We ran r2SCAN+rVV10 with HSE06 band edges on the I-42m Cu2WS4(001)/Pm-3m Rb3AuO(100) heterojunction and found that its valence band offset E_v(film) − E_v(substrate) is -0.47 eV and its conduction band offset E_c(film) − E_c(substrate) is 0.85 eV.
We ran r2SCAN+rVV10 with HSE06 band edges on the I4mm BaSrTi2O6(110) [perovskite (100)]/R-3m Ba2NF(10-14) heterojunction and found that its valence band offset E_v(film) − E_v(substrate) is -1.99 eV and its conduction band offset E_c(film) − E_c(substrate) is -0.52 eV.
We ran r2SCAN+rVV10 with HSE06 band edges on the I4_1/a SrZnF4(001)/Pnma MoO3(100) heterojunction and found that its valence band offset E_v(film) − E_v(substrate) is -0.34 eV and its conduction band offset E_c(film) − E_c(substrate) is 4.11 eV.
We ran r2SCAN+rVV10 with HSE06 band edges on Pm-3m K3OI(110) on Fm-3m CaF2(110) and found that its valence band offset E_v(film) − E_v(substrate) is 6.25 eV and its conduction band offset E_c(film) − E_c(substrate) is -0.89 eV.
We ran r2SCAN+rVV10 with HSE06 band edges on I-42d CuBSe2(101) on I4/mmm Ca4Sb2O(001) and found that its valence band offset E_v(film) − E_v(substrate) is -0.32 eV and its conduction band offset E_c(film) − E_c(substrate) is 0.66 eV.
We ran r2SCAN+rVV10 with HSE06 band edges on the I4_1/amd ScVO4(101)/P-4m2 AlGaAs2(112) [zincblende (110)] heterojunction and found that its valence band offset E_v(film) − E_v(substrate) is -3.21 eV and its conduction band offset E_c(film) − E_c(substrate) is -0.82 eV.
We ran r2SCAN+rVV10 with HSE06 band edges on the P4/nmm SrHBr(001)/Pbcm CaNb2O4(100) heterojunction and found that its valence band offset E_v(film) − E_v(substrate) is -3.00 eV and its conduction band offset E_c(film) − E_c(substrate) is -0.31 eV.
We ran r2SCAN+rVV10 with HSE06 band edges on the C2/c MgGeO3(110)/C2/m Al2O3(100) heterojunction and found that its valence band offset E_v(film) − E_v(substrate) is -0.23 eV and its conduction band offset E_c(film) − E_c(substrate) is -2.29 eV.
We ran r2SCAN+rVV10 with HSE06 band edges on the Pa-3 MgSe2(100)/F-43m GaN(100) heterojunction and found that its valence band offset E_v(film) − E_v(substrate) is 1.67 eV and its conduction band offset E_c(film) − E_c(substrate) is 1.33 eV.
We ran HSE06 on the P-4m2 InGaP2(001) [zincblende (100)]/F-43m ZnSe(100) heterojunction, fit 2 (remark: not checked against measurements) and found that its valence band offset E_v(film) − E_v(substrate) is 0.14 eV and its conduction band offset E_c(film) − E_c(substrate) is -0.41 eV.
We ran r2SCAN+rVV10 with HSE06 band edges on the R-3m RbHoS2(10-14)/P2_1/c La2SiO5(010) heterojunction (remark: 4f levels left out) and found that its valence band offset E_v(film) − E_v(substrate) is 1.97 eV and its conduction band offset E_c(film) − E_c(substrate) is -1.11 eV.
We ran r2SCAN+rVV10 with HSE06 band edges on the P-3m1 BaMg2As2(10-11)/P4_2/mnm TiO2(100) heterojunction and found that its valence band offset E_v(film) − E_v(substrate) is 2.72 eV and its conduction band offset E_c(film) − E_c(substrate) is 0.92 eV.